DFT results

With DFT-r2SCAN, we obtain for a complex of H at an interstitial site and a B substitutional on Be (Hᵢ–B(Be)) in wurtzite BeO (charge -4, C1 symmetry, local vibrational mode: the 2nd highest of 2, a bend or wag of H across its bond to B) (remark: the structure may be metastable in r2SCAN) a ¹¹B→¹⁰B isotope shift of the harmonic frequency for the defect's B atom of 3.7 cm⁻¹ and a Δω_harm (¹⁶O → ¹⁸O at an O site 1.52 Å from the defect B) of -3.6 cm⁻¹.